Computed values

PdIrO4 [P2/m] | r2SCAN | ρ: 9.40 g/cm^3 | formation energy ΔEcp relative to the most competing phases: -20 meV/atom | cohesive energy: 4.48 eV atom⁻¹ | DOS at EF: 0.18 per eV per atom
CGa₂Ta₄ [Pbam] | r2SCAN | ρ: 13.21 g/cm^3 | formation energy ΔEcp relative to the most competing phases: 120 meV/atom | cohesive energy: 6.83 eV atom⁻¹ | DOS at EF: 0.37 per eV per atom
LaRu₃Th₂ [Pmmn] | r2SCAN | ρ: 11.13 g/cm^3 | formation energy ΔEcp relative to the most competing phases: 46 meV/atom | cohesive energy: 6.18 eV atom⁻¹ | DOS at EF: 0.64 per eV per atom
RhZn2Ga [Cmme] | r2SCAN+rVV10 | ρ: 9.27 g/cm^3 | formation energy ΔEcp relative to the most competing phases: 1 meV/atom | cohesive energy: 3.48 eV atom⁻¹ | DOS at EF: 0.13 per eV per atom
NiPt2Al3 [P-3m1] | r2SCAN | ρ: 10.76 g/cm^3 | formation energy ΔEcp relative to the most competing phases: 69 meV/atom | cohesive energy: 5.36 eV atom⁻¹ | DOS at EF: 0.36 per eV per atom
LaAlS3 [Pna21] | r2SCAN+rVV10 | ρ: 3.78 g/cm^3 | formation energy ΔEcp relative to the most competing phases: 6 meV/atom | cohesive energy: 5.37 eV atom⁻¹
AgO₆Si₂Tl [C2/c] | r2SCAN | ρ: 6.16 g/cm^3 | formation energy ΔEcp relative to the most competing phases: 44 meV/atom | cohesive energy: 5.10 eV atom⁻¹
Hf₄NO [P2₁/c] | r2SCAN | ρ: 13.49 g/cm^3 | formation energy ΔEcp relative to the most competing phases: 41 meV/atom | cohesive energy: 7.13 eV atom⁻¹ | DOS at EF: 0.43 per eV per atom